Computed values

| formula | space group | case | theory | remark | result | experimental value |
|---|---|---|---|---|---|---|
| Ti2V2C3 | C2/m, No. 12 | - | GGA-PBEsol | - | formation energy -0.79 eV/atom | - |
| AuCu3-type YTl3 | Pm-3m | (111) surface, 5.4 Å film | GGA-PBEsol | - | workfunction 3.62 eV | - |
| WRhPtNi | I-4m2, No. 119 | - | HSE | - | near-Fermi-level density of states (DOS, window half-width ≈ 0.4 eV) 0.417 states/eV per atom | - |
| Hf2CoNi3Si4 | P-4m2, No. 115 | - | HSE | - | near-Fermi-level density of states (DOS, window half-width ≈ 0.4 eV) 0.321 states/eV per atom; spin polarization around the Fermi energy -1.00 %; maximum site-projected spin moment 1.424 Bohr magnetons | - |
| Al2PSb | Pmc21, No. 26 | - | r²SCAN | - | cell parameter a 4.098 Å; b lattice parameter 7.118 Å; cell length c 6.755 Å | - |
| CsLi2BiBr6 | R-3 | Ge substituting for Bi, 1 in 4 | BLYP | - | net spin magnetic moment per cell 0.999 Bohr magnetons; maximum site-projected spin moment 0.214 Bohr magnetons | - |
| RbNa2Ag3P2 | C2/m, No. 12 | - | GGA-PBEsol | - | atomic volume 23.1 Å^3/atom | - |
| CuIn2Se3Cl | Cm | (010) surface, 10.2 Å film | GGA-PBEsol | - | IP 5.36 eV | - |
| Zn4SSe3 | P3m1 | - | Stillinger-Weber (force field) | - | atomic volume 22.1 Å^3/atom | - |
| BaIn2Te4 | P4/nbm, No. 125 | (1 0 1) surface, thickness t = 8.1 Å | HSE | - | theoretical VBM–CBM gap 1.89 eV | - |
| Ca4IrCu | C2/c, No. 15 | - | r²SCAN | - | atomic volume 27.9 Å^3/atom | - |
| TaNbW4 | P-3m1, No. 164 | Pb-on-Ta substitution, 1-in-6 replacement | BEEF-vdW | - | substitution energy 3.41 eV | - |
| Cr5Ir | P4/mmm, No. 123 | Ni-on-Ir substitution, 1-in-4 replacement | PBEsol+DMFT | - | maximum long-time d-shell magnetic moment in the paramagnetic phase 1.081 Bohr magnetons; highest instantaneous on-site magnetic moment of the d electrons 2.353 Bohr magnetons | - |
| U2Co3Si | P63/mmc, No. 194 | (10-10) surface, thickness t = 4.4 Å | GGA-PBEsol | doubtful | near-Fermi-level density of states (DOS, window half-width ≈ 0.2 eV) 1.823 states/eV per atom; spin polarization around the Fermi energy 43.39 %; maximum site-projected spin moment 1.680 Bohr magnetons | - |
| CaCoNi2Ga4 | R-3m, No. 166 | (11-20) surface, thickness t = 8.0 Å | HSE12s | - | theoretical VBM–CBM gap 0.00 eV | - |
| BaRh2Sb | R-3m, No. 166 | (10-10) surface, thickness t = 3.9 Å | HSE | - | theoretical VBM–CBM gap 0.00 eV | - |
| TaSi2C3 | I-4m2, No. 119 | (1 0 0) surface, thickness t = 7.9 Å | GGA-PBEsol | - | near-Fermi-level density of states (DOS, window half-width ≈ 0.2 eV) 0.460 states/eV per atom | - |
| t-hafnium(IV) oxide | - | Ir-on-Hf substitution, 1-in-8 replacement | HSE | - | theoretical widest DOS gap near the Fermi level EF 2.312 eV; theoretical energy gap between occupied and unoccupied states 2.312 eV; net spin magnetic moment per cell 1 Bohr magnetons; maximum site-projected spin moment 0.600 Bohr magnetons | undoped HfO2 (amorphous): band gap = 5.7 eV (electron energy loss spectroscopy) |
| Ti5ZnAl4 | P4/mmm, No. 123 | neutral vacancy on the Zn sublattice, 40-atom supercell, referenced to the pure elements | OFR2 | doubtful: it includes the strain energy of another functional's geometry | formation enthalpy 2.27 eV | - |
| Ga4SiO8 | C2/m | (001) surface, 15.1 Å film | GGA-PBEsol | - | IP 6.71 eV | - |
| Mg2Cd4SeTe5 | Pmm2, No. 25 | neutral vacancy on the Cd sublattice (site 3 of 4), supercell size: 24 atoms | DD-r2SCANH | doubtful: the moment doesn't fit the electron count, so bands are partly filled on this k-mesh | theoretical widest DOS gap near the Fermi level EF 1.535 eV; theoretical energy gap between occupied and unoccupied states 0.000 eV; net spin magnetic moment per cell 0.750 Bohr magnetons; maximum site-projected spin moment 0.246 Bohr magnetons | - |
| Hf4Zr2CN5 | C2/m, No. 12 | (0 1 0) surface, thickness t = 4.8 Å | GGA-PBEsol | - | near-Fermi-level density of states (DOS, window half-width ≈ 0.2 eV) 0.548 states/eV per atom | - |
| MgLaNi2As2 | C2/m, No. 12 | Pb-on-Mg substitution, 1-in-4 replacement | HSE | doubtful: it includes the strain energy of another functional's geometry | substitution energy 3.01 eV | - |
| BaAu2Sn | R-3m, No. 166 | (10-10) surface, thickness t = 8.2 Å | r²SCAN | - | workfunction 3.33 eV | - |
| Ca3Pt6PdB2 | C2/m | neutral Pt vacancy (12-fold site), 36-atom cell | HSE | - | near-Fermi-level density of states (DOS, window half-width ≈ 0.4 eV) 0.198 states/eV per atom | - |
| Hf5S3Se7 | P3m1 | I substituting for S (site 1 of 3), 1 in 9 | HSE06+D3(BJ) | doubtful: the moment doesn't fit the electron count, so bands are partly filled on this k-mesh | theoretical widest DOS gap near the Fermi level EF 0.687 eV; theoretical energy gap between occupied and unoccupied states 0.000 eV; net spin magnetic moment per cell 0.500 Bohr magnetons; maximum site-projected spin moment 0.109 Bohr magnetons | - |
| La2FeZnC | P4/mmm, No. 123 | Cd-on-Zn substitution, 1-in-6 replacement | PBEsol+DMFT | - | maximum long-time d-shell magnetic moment in the paramagnetic phase 0.824 Bohr magnetons; highest instantaneous on-site magnetic moment of the d electrons 1.981 Bohr magnetons | - |
| SiSn | C2, No. 5 | neutral vacancy on the Sn sublattice (site 3 of 3), supercell size: 30 atoms | r²SCAN | - | mean radial displacement of the defect's first coordination shell (positive outward) -0.416 Å; largest displacement of a host atom 0.686 Å | - |
| Cd4At7Cl | P1, No. 1 | - | HSE | - | formation energy -0.98 eV/atom | - |
| CdZn7S8 | Pm, No. 6 | Cl-on-S substitution (site 6 of 8), 1-in-16 replacement | GGA-PBEsol | - | theoretical widest DOS gap near the Fermi level EF 1.748 eV; theoretical energy gap between occupied and unoccupied states 0.000 eV | - |
| Sr2PbSn3Se9 | C2, No. 5 | - | GGA-PBEsol | - | mixing energy relative to PbSnSe3 and SrSnSe3 in the Amm2 structure 1.032 meV/atom | - |
| Ni4Si | I4/m, No. 87 | (1 1 0) surface, thickness t = 11.5 Å | GGA-PBEsol | - | E_surf 2.78 J m⁻² | - |